First-principles data

Calculations on LiMn6ZnC2 (Imm2) with r2SCAN yield an enthalpy of formation of -0.05 eV per atom.

Calculations on ScW$_{8}$N (No. 129) with r2SCAN yield an enthalpy of formation of -0.35 eV per atom.

With r2SCAN, we obtain for half-Heusler LiCdP (No. 216) an enthalpy of formation of -0.57 eV per atom.

With r2SCAN, we obtain for Na$_{2}$OsSbO$_{6}$ (No. 12) an enthalpy of formation of -1.53 eV per atom.

With r2SCAN, we obtain for MnPtZn (P63/mmc) an enthalpy of formation of -0.53 eV per atom.

With r2SCAN, we obtain for YMgSn (No. 139) an enthalpy of formation of -0.68 eV per atom.

With r2SCAN, we obtain for BaCdBi2 (I4/mmm) an enthalpy of formation of -0.66 eV per atom.

Calculations on FrAlHBr$_{3}$ (No. 62) with r2SCAN+rVV10 yield an enthalpy of formation of -1.30 eV per atom.